First-principles data

DFT (r2SCAN) predicts that rhombohedral MnInAsSe [R3m, No. 160] has a mean electron effective mass of 0.12 m_e. DFT (r2SCAN) predicts that monoclinic sodium aluminum vanadium oxide (NaAlV2O7) [P21/c, No. 14] has a formation energy of -2.65 eV/atom. r²SCAN+rVV10 gives monoclinic K3Pd4Bi4 intermetallic [Pm, No. 6] a highest plasma frequency of 3.18 eV and a ratio of the highest to the middle plasma frequency of 1.9. r²SCAN, for the best-conducting or the mean polarisation gives monoclinic TaBr2F [C2/m, No. 12] a photon energy at which transitions between bands give an ε2 of 1 for the best-conducting or the mean polarisation of 5.13 eV and an energy of the lowest plasmon for the best-conducting or the mean polarisation of 1.38 eV.